Task: estimate the DFT-HSE06 result for β-BeO.
Answer: calculated minimum direct band gap 9.081 eV
As measured, BeO (P63mc) has a band gap of 10.4 eV.